At the r²SCAN+rVV10 level, a single Ru adatom at a close-packed step of Cu(100) (remark: this method missed its lab check on metal adatoms; one such structure, met by chance) shows an adsorption energy from the free atom, once it has entered or rearranged the surface of -4.820 eV.
At the r²SCAN+rVV10 level, a single Cu adatom on Si(100)-(2×1), with one H on each dimer atom (remark: this method missed its lab check on metal adatoms; one such structure, met by chance) shows an adsorption energy from the free atom, once it has entered or rearranged the surface of -2.237 eV.
According to PBEsol, the Mo monomer on Ru(0001) with a quarter of the first-layer atoms replaced by Bi (remark: the same calculation in r2SCAN+rVV10 missed its lab check on metal adatoms; the clean slab's structure differs between functionals; the added element's arrangement is assumed; one such structure, met by chance) has an adsorption energy from the free atom, once it has entered or rearranged the surface of -8.115 eV.
At the r²SCAN+rVV10 level, a single W adatom on W(110) with In in a quarter of its top layer (remark: this method missed its lab check on metal adatoms; the added element's arrangement is assumed; one such structure, met by chance) shows an adsorption energy from the free atom, once it has entered or rearranged the surface of -8.355 eV.
At the RPBE level, a single Ir adatom at a close-packed step of fcc Co(100) (remark: the same calculation in r2SCAN+rVV10 missed its lab check on metal adatoms; one such structure, met by chance) shows an adsorption energy from the free atom, once it has entered or rearranged the surface of -6.076 eV.
According to r²SCAN+rVV10, a single Mo adatom on Mo(110), with half a layer of O in threefold hollows (2×1) (remark: this method missed its lab check on metal adatoms; one such structure, met by chance) has an adsorption energy from the free atom, once it has entered or rearranged the surface of -3.801 eV.
According to r²SCAN+rVV10, a single Ir adatom at an A-type step on Ir(111) with Al in every other edge site (remark: this method missed its lab check on metal adatoms; the added element's arrangement is assumed; one such structure, met by chance) has an adsorption energy from the free atom, once it has entered or rearranged the surface of -7.907 eV.